Compound, Space group, Functional, Result
LiOsMoO6, "P-421m, no. 113", r²SCAN, atomic volume 10.8 Å³ per atom
Sr(OH)2·H2O, "Pm, no. 6", r2SCAN+rVV10, ρ 3.06 g cm⁻³; formation energy with respect to competing phases 31 meV/atom; cohesive energy 4.13 eV/atom
KTaS3, "Cmc21, no. 36", r2SCAN+rVV10, ρ 4.20 g cm⁻³; formation energy with respect to competing phases 1 meV/atom; cohesive energy 4.99 eV/atom
Ga2SO2F4(SO4)2, "Cm, no. 8", r2SCAN+rVV10, formation energy per atom -1.82 eV/atom